Calculated properties

When Zr on Mg's site in rutile MgF2 (space group P42/mnm) is calculated with DD-RSH-CAM, the distance between Zr and its nearest neighbor F in the +2 charge state is 2.00 Å, the magnitude of the Zr displacement from its lattice site for defect charge +2 is 0.01 Å, the distance between Zr and its nearest neighbor F in the +1 charge state is 2.05 Å, the magnitude of the Zr displacement from its lattice site for defect charge +1 is 0.01 Å, the distance between Zr and its nearest neighbor F in the 0 charge state is 2.17 Å and the magnitude of the Zr displacement from its lattice site for defect charge 0 is 0.01 Å.